Simulation summary

1. amorphous Al2O3 with 7.2 OH per nm², N atom (bonded to 2 C and Si, and to Al of the surface) of intact adsorbed SiH3(NEt2), coverage 0.90 per nm²: r2SCAN+rVV10 (remark: one small patch, and a learned potential made the glass; the surface is metastable, as it has a lower form) N-C bond distance 1.51 Å, N-Si bond distance 1.80 Å, N–Al(surf) bond length 2.12 Å, height along the surface normal, measured from the adsorbate-free slab's topmost heavy atom 0.2 Å
2. bare NiAl(110), N atom (bonded to 2 C and Zr; one of 2 alike) of intact adsorbed Zr(NMe2)4, coverage 1.08 per nm²: r2SCAN+rVV10 N-C bond distance 1.45 Å, N-Zr bond distance 2.05 Å, height along the surface normal, measured from the adsorbate-free slab's topmost heavy atom 3.8 Å
3. OH-covered 4H-SiC (0001) face (one OH per topmost silicon atom), N atom (in C8H26N4Zr; bonded to 2 C and Zr; one of 2 alike) of reacted Zr(NMe2)4 (turned into C8H26N4Zr (with H2 from the slab, on O)), coverage 1.02 × 10¹⁴ cm⁻²: r2SCAN+rVV10 (remark: an idealized termination; other products may be lower) N-C bond distance 1.45 Å, N-Zr bond distance 2.07 Å, height along the surface normal, measured from the adsorbate-free slab's topmost heavy atom 3.2 Å
4. Ir(111) (clean surface), N atom (bonded to 2 C and Ti, and to Ir of the surface; one of 3 alike) of intact adsorbed Ti(NMe2)4, coverage 0.98 × 10¹⁴ cm⁻²: r2SCAN+rVV10 N-C bond distance 1.47 Å, N-Ti bond distance 2.04 Å, N–Ir(surf) bond length 2.15 Å, height along the surface normal, measured from the adsorbate-free slab's topmost heavy atom 2.3 Å
5. (0001) face of ruthenium with 25% of its hcp hollows filled by oxygen in a 2×2 superstructure, N atom (bonded to 2 C and Sn; one of 2 alike) of intact adsorbed Sn(NMe2)4, coverage 0.99 × 10¹⁴ cm⁻²: r2SCAN+rVV10 (remark: at best metastable, as a reacted form is lower; a bond of the surface opens) N-C bond distance 1.45 Å, N-Sn bond distance 2.07 Å, height along the surface normal, measured from the adsorbate-free slab's topmost heavy atom 2.9 Å
6. hydroxylated monoclinic HfO<sub>2</sub>(-111) surface (2.3 terminal OH/nm², 2.3 bridging OH/nm²), N atom (in C3H8HfN; bonded to 2 C and Hf) of the adsorbed product of the step O-H* + (O)2Hf(NEtMe)2* → (O)3Hf(NEtMe)* + HNEtMe (earlier: Hf(NEtMe)4 binds at O-H and loses NEtMe as HNEtMe, then the grafted group loses NEtMe as HNEtMe to another O-H), coverage 0.76 × 10¹⁴ cm⁻²: r2SCAN+rVV10 (remark: the product may have lower forms) N-C bond distance 1.45 Å, N-Hf bond distance 2.04 Å, height along the surface normal, measured from the adsorbate-free slab's topmost heavy atom 2.5 Å
7. amorphous SiO2 with 4.1 OH per nm², N atom (in C12H31MoN4; bonded to C and Mo; accepting an H bond from O; one of 2 alike) of reacted Mo(NtBu)2(NMe2)2 (turned into C12H31MoN4 (with H from the slab, on O)), coverage 0.34 per nm²: r2SCAN+rVV10 (remark: one small patch, and a learned potential made the glass; the surface is metastable, as it has a lower form; other products may be lower) N-C bond distance 1.46 Å, N-Mo bond distance 1.78 Å, H···acceptor distance of the hydrogen bond accepted from O 1.88 Å, height along the surface normal, measured from the adsorbate-free slab's topmost heavy atom 1.7 Å
8. amorphous InGaZnO<sub>4</sub> with 6.9 OH groups/nm², N atom (in C6H18N3Ti; bonded to 2 C and Ti, and to Ga of the surface) of the adsorbed product of the step O-H* + Ti(NMe2)4 → O-Ti(NMe2)3* + HNMe2, coverage 0.86 × 10¹⁴ cm⁻²: r2SCAN+rVV10 (remark: one small patch, and a learned potential made the glass; the surface is metastable, as it has a lower form; the product may have lower forms) N-C bond distance 1.47 Å, N-Ti bond distance 2.23 Å, N–Ga(surf) bond length 1.96 Å, height along the surface normal, measured from the adsorbate-free slab's topmost heavy atom 0.8 Å
9. W(110) (clean surface), N atom (in C8H22MoN4; bonded to 2 C and Mo) of reacted Mo(NMe2)4 (split into C8H22MoN4 (on W) and 2 × H (on W)), coverage 0.88 × 10¹⁴ cm⁻²: r2SCAN+rVV10 (remark: other products may be lower) N-C bond distance 1.44 Å, N-Mo bond distance 2.04 Å, height along the surface normal, measured from the adsorbate-free slab's topmost heavy atom 4.2 Å
10. bare Mo(110), N atom (bonded to 2 C and Ta, and to Mo of the surface; one of 3 alike) of intact adsorbed Ta(NMe2)5, coverage 0.89 per nm²: r2SCAN+rVV10 (remark: partly dissociated, with a bond stretched by over 18%; at best metastable, as a reacted form is lower) N-C bond distance 1.46 Å, N-Ta bond distance 2.19 Å, N–Mo(surf) bond length 2.30 Å, height along the surface normal, measured from the adsorbate-free slab's topmost heavy atom 2.4 Å
11. bare Rh(111), N atom (bonded to 2 C and Zr, and to Rh of the surface; one of 3 alike) of intact adsorbed ZrCp(NMe2)3, coverage 1.01 per nm²: r2SCAN+rVV10 N-C bond distance 1.46 Å, N-Zr bond distance 2.20 Å, N–Rh(surf) bond length 2.14 Å, height along the surface normal, measured from the adsorbate-free slab's topmost heavy atom 2.3 Å
12. β-Si<sub>3</sub>N<sub>4</sub>(0001) surface with 6.0 NH<sub>2</sub> and 6.0 NH groups per nm², N atom (in C6H18N3Zr; bonded to 2 C and Zr; accepting an H bond from N; one of 3 alike) of the adsorbed product of the step N-H* + Zr(NMe2)4 → N-Zr(NMe2)3* + HNMe2, coverage 0.67 × 10¹⁴ cm⁻²: r2SCAN+rVV10 (remark: the product may have lower forms) N-C bond distance 1.45 Å, N-Zr bond distance 2.14 Å, H···acceptor distance of the hydrogen bond accepted from N 2.13 Å, height along the surface normal, measured from the adsorbate-free slab's topmost heavy atom 2.5 Å
13. AlN(10-10) with 1 ML of OH on Al and 1 ML of H on N (1 ML = one per top-layer atom of that element), N atom (in C6H18HfN3; bonded to 2 C and Hf; one of 3 alike) of the adsorbed product of the step O-H* + Hf(NMe2)4 → O-Hf(NMe2)3* + HNMe2, coverage 1.08 × 10¹⁴ cm⁻²: r2SCAN+rVV10 (remark: the surface is metastable, as it has a lower form; the product may have lower forms) N-C bond distance 1.45 Å, N-Hf bond distance 2.08 Å, height along the surface normal, measured from the adsorbate-free slab's topmost heavy atom 1.9 Å
14. bare RuAl(110) surface, N atom (bonded to 2 C and Si) of intact adsorbed SiH(NMe2)3, coverage 1.00 × 10¹⁴ cm⁻²: r2SCAN+rVV10 (remark: at best metastable, as a reacted form is lower) N-C bond distance 1.45 Å, N-Si bond distance 1.72 Å, height along the surface normal, measured from the adsorbate-free slab's topmost heavy atom 4.8 Å
15. bare Si(100), with buckled dimers (p(2×2)), N atom (in C2H6N; bonded to 2 C, and to Si of the surface) of reacted SiH(NMe2)3 (split into C4H13N2Si (on Si) and C2H6N (on Si)), coverage 0.85 per nm²: r2SCAN+rVV10 (remark: other products may be lower) N-C bond distance 1.45 Å, N–Si(surf) bond length 1.74 Å, height along the surface normal, measured from the adsorbate-free slab's topmost heavy atom 1.3 Å